Calculated properties

Task: estimate the r2SCAN result for double perovskite ReYBa2O6.
Answer: average on-site plus induced spin moment μs per Re 1.98 μ_B

Task: estimate the r2SCAN result for Mg2PdAg in P4/mmm.
Answer: K0 86 GPa

Task: estimate the r2SCAN result for TaIrBa2O6 in Fm-3m, No. 225.
Answer: DOS effective mass md* of the conduction band 4.1 mₑ, Nc at 300 K 2.1e+20 per cm³, energy separation to the next conduction band 0.00 eV, mh* 2.0 mₑ, valence-band density-of-states effective mass 11 mₑ and effective density of states at the valence band edge at 300 K 9.3e+20 per cm³

Q: What does r2SCAN give for RuMo4Nb5 in P4/mmm, No. 123?
A: The elastic stiffness constant C11 is 406 GPa, the elastic stiffness constant C12 is 147 GPa, the elastic stiffness constant C13 is 139 GPa, the elastic stiffness constant C33 is 406 GPa, the elastic stiffness constant C44 is 61.2 GPa and the elastic stiffness constant C66 is 67.4 GPa.

Task: estimate the r2SCAN result for GaNiPt2 in I4/mmm, No. 139.
Answer: formation enthalpy -0.5 eV atom⁻¹

Task: estimate the r2SCAN result for Y2AgZn7 in P-4m2.
Answer: interband ε2 at 0.5 eV 79, interband ε2 at 0.75 eV 48, interband ε2 at 1 eV 30, interband ε2 at 1.25 eV 19, interband ε2 at 1.5 eV 11 and interband ε2 at 2 eV 7.6

Q: What does r2SCAN+rVV10 give for Cu3Rb3As2 in R-3m, No. 166?
A: The energy separation between the two highest valence bands is 0.00 eV.

Task: estimate the r2SCAN+rVV10 result for C16H17ClN4OS in P-1, No. 2.
Answer: C 2p electron count per atom (filled states) 2.7, normalized first moment of the occupied C 2p projected density of states about the VBM -5.07 eV, H 1s electron count per atom (filled states) 0.6, normalized first moment of the occupied H 1s projected density of states about the VBM -5.43 eV, O 2p electron count per atom (filled states) 4.6 and normalized first moment of the occupied O 2p projected density of states about the VBM -3.99 eV

Task: estimate the r2SCAN result for AgSr3Ba in Pm-3m, No. 221.
Answer: unscreened intraband plasma energy 2.57 eV, lowest plasmon energy 4.17 eV, energy width of the transparent range above the plasmon 0.00 eV, localised surface plasmon Q factor (−ε1/ε2) for 633 nm light 0.60, total solar absorptance of an opaque surface 40 % and luminous transmittance of a 10 nm thick film 52 %

Task: estimate the r2SCAN+rVV10 result for RbFeTe2 in C2/c.
Answer: average atomic basin volume of rubidium from Bader analysis 29.7 Å^3, average atomic basin volume of iron from Bader analysis 14.9 Å^3 and average atomic basin volume of tellurium from Bader analysis 47.3 Å^3

Task: estimate the r2SCAN result for In4Ni2Tb5 in Pbam, No. 55.
Answer: Tb 5d partial density of states at the Fermi level per eV per Tb atom 0.84, Ni 3d partial density of states at the Fermi level per eV per Ni atom 0.29, In 5s partial density of states at the Fermi level per eV per In atom 0.030 and In 5p partial density of states at the Fermi level per eV per In atom 0.39

Q: What does r2SCAN give for CdAu3Mg2Y3 in Amm2, No. 38?
A: The Y 4d partial density of states at the Fermi level per eV per Y atom is 1.15, the Au 5d partial density of states at the Fermi level per eV per Au atom is 0.060 and the Cd 4d partial density of states at the Fermi level per eV per Cd atom is 0.007.